{"formula": "α-quartz SiO2(10-10) with 7.6 vicinal silanols per nm²", "case": "band of the Si-O stretch of OH bonded to Si (mixed with the motion of the slab's own bonds; bend of OH bonded to Si; the 2nd highest in wavenumber of 3 such; 2 modes per cell) at the reacting site after the step O-H* + HfCl4 → O-HfCl3* + HCl, 1.3 nm² cell", "xc": "DFT-PBEsol", "remark": "not checked against measurements; the product may have lower forms; less sure, as it couples to atoms that were held", "infrared intensity per cell for polarization perpendicular to the surface [km/mol]": 89}